{"compound": "lithium potassium tungstate", "space_group": "P6_3", "method": "GGA-PBE", "magnetic moment [Bohr magnetons per atom]": 0.00}
{"compound": "CrGa3Sc2", "space_group": "P6_3/mmc", "method": "r²SCAN", "maximum local magnetic moment [μB]": 2.98, "saturation magnetisation μ_0M_s [T]": 0.35, "absolute value of the spin polarization at EF [%]": 50, "E(lowest non-FM order) − E(FM) [meV per magnetic atom]": 113}
{"compound": "CrF4Li", "space_group": "P3", "method": "r2SCAN+U", "enthalpy of formation [eV atom⁻¹]": -3.06}
{"compound": "pentavanadium octasulfide", "space_group": "C2/m", "method": "r²SCAN", "calculated band gap [eV]": 0.16}